{"compound": "La6RuRh2Pd", "space_group": "R3", "method": "DFT-r2SCAN", "average La Bader charge [e]": 1.11, "average Ru Bader charge [e]": -1.77, "average Rh Bader charge [e]": -1.71, "average Pd Bader charge [e]": -1.50}
{"compound": "triclinic K2 Se3 V1", "space_group": "P-1, No. 2", "method": "r2SCAN+rVV10", "average K Bader charge [e]": 0.82, "average V Bader charge [e]": 1.37, "average Se Bader charge [e]": -1.00}
{"compound": "triclinic C16H15F3N2S", "space_group": "P-1, No. 2", "method": "r2SCAN+rVV10", "average C Bader charge [e]": 0.20, "average H Bader charge [e]": 0.11, "average N Bader charge [e]": -1.30, "average S Bader charge [e]": -0.10, "average F Bader charge [e]": -0.68}
{"compound": "monoclinic Ba1 O7 Si2 Zr1", "space_group": "P21/c, No. 14", "method": "DFT-r2SCAN", "average Ba Bader charge [e]": 1.66, "average Zr Bader charge [e]": 2.78, "average Si Bader charge [e]": 3.32, "average O Bader charge [e]": -1.58}
{"compound": "tetragonal Pd3 Pt4 W1", "space_group": "I4/mmm, No. 139", "method": "DFT-r2SCAN", "average W Bader charge [e]": 1.44, "average Pd Bader charge [e]": 0.00, "average Pt Bader charge [e]": -0.36}
{"compound": "Janus SnSeS", "space_group": "P3m1", "method": "r2SCAN+rVV10", "average Sn Bader charge [e]": 1.53, "average Se Bader charge [e]": -0.68, "average S Bader charge [e]": -0.84}
{"compound": "monoclinic Ag1 P2", "space_group": "P21/c, No. 14", "method": "DFT-r2SCAN", "average Ag Bader charge [e]": 0.22, "average P Bader charge [e]": -0.11}
{"compound": "orthorhombic Au1 Ba1 Sb2", "space_group": "Cmcm, No. 63", "method": "r2SCAN+rVV10", "average Ba Bader charge [e]": 1.33, "average Au Bader charge [e]": -0.76, "average Sb Bader charge [e]": -0.28}
{"compound": "monoclinic Cu1 V1 Zn3", "space_group": "C2/m, No. 12", "method": "DFT-r2SCAN", "average V Bader charge [e]": 0.62, "average Cu Bader charge [e]": -0.31, "average Zn Bader charge [e]": -0.11}
{"compound": "tetragonal Hf1 La1 Rh2", "space_group": "P4/mmm, No. 123", "method": "DFT-r2SCAN", "average La Bader charge [e]": 1.20, "average Hf Bader charge [e]": 1.67, "average Rh Bader charge [e]": -1.43}
{"compound": "LaPd5As2", "space_group": "Immm", "method": "DFT-r2SCAN", "average La Bader charge [e]": 1.68, "average Pd Bader charge [e]": -0.26, "average As Bader charge [e]": -0.18}
{"compound": "RbNa2Mn3(P2O7)2Cl", "space_group": "C2/c", "method": "r2SCAN+U", "average Rb Bader charge [e]": 0.90, "average Na Bader charge [e]": 0.90, "average Mn Bader charge [e]": 1.59, "average P Bader charge [e]": 3.87, "average O Bader charge [e]": -1.58, "average Cl Bader charge [e]": -0.79}
{"compound": "BiPtS", "space_group": "P213", "method": "DFT-r2SCAN", "average Bi Bader charge [e]": 0.91, "average Pt Bader charge [e]": -0.29, "average S Bader charge [e]": -0.61}
{"compound": "elpasolite Rb2KScF6", "space_group": "Fm-3m, No. 225", "method": "DFT-r2SCAN", "average Rb Bader charge [e]": 0.92, "average K Bader charge [e]": 0.88, "average Sc Bader charge [e]": 2.22, "average F Bader charge [e]": -0.82}
{"compound": "cubic Al1 F6 Sc1", "space_group": "Fm-3m, No. 225", "method": "DFT-r2SCAN", "average Sc Bader charge [e]": 2.31, "average Al Bader charge [e]": 2.65, "average F Bader charge [e]": -0.83}
{"compound": "RbAg2PSe3S", "space_group": "Cm", "method": "r2SCAN+rVV10", "average Rb Bader charge [e]": 0.80, "average Ag Bader charge [e]": 0.36, "average P Bader charge [e]": 0.80, "average Se Bader charge [e]": -0.51, "average S Bader charge [e]": -0.79}